Calculated properties

Compound	System	Theory	Remark	Mean displacement of the anion sublattice relative to the cation sublattice [angstrom]	Path-averaged dynamical charge of the anion [e]
ZrO2:Y (Pca2₁, 6.25% cation-site substitution, 1.56% of O sites vacant for charge balance)	Zr30Y2O63 SQS (one configuration), (001) film strained biaxially by +3%, collective polarization reversal, anions crossing the cation planes, Pbcm-mediated	r2SCAN+rVV10	-	0.785	-2.09
polar orthorhombic (Pca21) HfO2 with Ce on 3.12% of the cation sites	stress-free, one quasi-random Hf31CeO64 cell, uniform polarization reversal with the polar and spacer layers swapping roles	r2SCAN+rVV10	-	0.567	-1.94
polar orthorhombic (Pca21) Hf0.5Zr0.5O2 with Sc on 6.25% of the cation sites and Ta on 6.25% of the cation sites	0 GPa, one Hf14Zr14Sc2Ta2O64 quasirandom supercell, spatially uniform +P to −P switching, tetragonal pathway	r2SCAN+rVV10	-	0.571	-1.96
polar orthorhombic (Pca21) ZrO2 with Y on 6.25% of the cation sites, compensating vacancies on 1.56% of the O sites and uncompensated vacancies on 1.56% of the O sites	stress-free, one quasi-random Zr30Y2O62 cell, uniform polarization reversal with the polar and spacer layers swapping roles	r2SCAN+rVV10	-	0.540	-2.10
Hf0.5Zr0.5O2:Ca (Pca2₁, 3.12% cation-site substitution, 1.56% of O sites vacant for charge balance)	film orientation (111), biaxial strain -3%, one Zr16Hf15CaO63 SQS, switching path: uniform, via tetragonal	r2SCAN+rVV10	-	0.543	-1.98
HfO2:La (Pca2₁, 6.25% cation-site substitution, 1.56% of O sites vacant for charge balance)	0 GPa, one Hf30La2O63 quasirandom supercell, spatially uniform +P to −P switching, tetragonal pathway	r2SCAN+rVV10	the tetragonal structure is distorted	0.526	-1.94
polar orthorhombic (Pca21) Hf0.5Zr0.5O2 with Lu on 12.5% of the cation sites and Nb on 12.5% of the cation sites	zero stress, single Hf12Zr12Lu4Nb4O64 SQS cell, homogeneous polarization switching with polar and spacer layers interchanged	r2SCAN+rVV10	-	0.574	-1.97
polar orthorhombic (Pca21) Hf0.5Zr0.5O2 with Gd on 6.25% of the cation sites and Ta on 6.25% of the cation sites	0 GPa, one Hf14Zr14Gd2Ta2O64 quasirandom supercell, spatially uniform +P to −P switching, tetragonal pathway	r2SCAN+rVV10	-	0.570	-1.96
Al-doped polar orthorhombic (Pca2_1) Hf0.5Zr0.5O2 with Al on 6.25% of cation sites, compensating vacancies on 1.56% and uncompensated vacancies on 1.56% of the O sites	zero stress, single Hf15Zr15Al2O62 SQS cell, homogeneous polarization switching with polar and spacer layers interchanged	r2SCAN+rVV10	-	0.487	-2.13
polar orthorhombic (Pca21) ZrO2 with Sc on 6.25% of the cation sites and compensating vacancies on 1.56% of the O sites	(111) film at +1% biaxial strain, one quasi-random Zr30Sc2O63 cell, uniform polarization reversal with the polar and spacer layers swapping roles	r2SCAN+rVV10	-	0.515	-1.96
Al-doped polar orthorhombic (Pca2_1) ZrO2 with Al on 6.25% of cation sites, compensating vacancies on 1.56% and uncompensated vacancies on 3.12% of the O sites	0 GPa, one Zr30Al2O61 quasirandom supercell, spatially uniform +P to −P switching, tetragonal pathway	r2SCAN+rVV10	-	0.499	-2.13
ZrO2:Ca (Pca2₁, 3.12% cation-site substitution, 1.56% of O sites vacant for charge balance)	film orientation (001), biaxial strain +2%, one Zr31CaO63 SQS, switching path: uniform, via tetragonal	r2SCAN+rVV10	the tetragonal structure is no minimum here, so the path may pass by others	0.486	-1.89
Ce-substituted Pca2₁ Hf0.5Zr0.5O2, 6.25% of cation sites	(001)-oriented film at +1% epitaxial strain, biaxial, one Hf15Zr15Ce2O64 special quasirandom structure, uniform switching in which polar layers become spacers and vice versa	r2SCAN+rVV10	-	0.539	-1.91
Pca2_1 HfO2:Ce (12.5% of cation sites) with the dopants placed in successive adjacent cation planes perpendicular to the polar phase's c axis	Hf28Ce4O64 simulation cell under stress-free conditions, homogeneous 180° switching through the Pbcm structure with oxygen crossing the metal-atom planes	r2SCAN+rVV10	-	0.741	-2.05
Hf0.5Zr0.5O2:Al (Pca2₁, 6.25% cation-site substitution, 1.56% of O sites vacant for charge balance)	film orientation (001), biaxial strain -2%, one Hf15Zr15Al2O63 SQS, switching path: uniform, via tetragonal	r2SCAN+rVV10	-	0.516	-2.04
Mg-Zr co-doped wurtzite GaN with 16.7% Mg and 16.7% Zr on the cation sites	zero stress, single Ga32Mg8Zr8N48 SQS, homogeneous polarization switching via the nonpolar h-BN-like phase	r2SCAN+rVV10	-	1.205	-3.00